Formula & Space group & System & Method & Remark & Result \\
\hline
magnesium zinc nitride (MgZn$_2$N$_2$) & P$\bar{3}$m1 & N vacancy defect, assuming phase equilibrium with the bulk decomposition products & r2SCAN with HSE06 band edges & further charges may be stable & E$_{form}$ at the VBM (q = +1) -0.21 eV; E$_{form}$ at the VBM (q = 0) 1.24 eV \\
yttrium scandium aluminum carbide (Y$_2$Sc$_4$Al$_3$C$_3$) & C2/c & (110) surface, Y termination above C and Sc & r2SCAN & - & workfunction 2.55 eV \\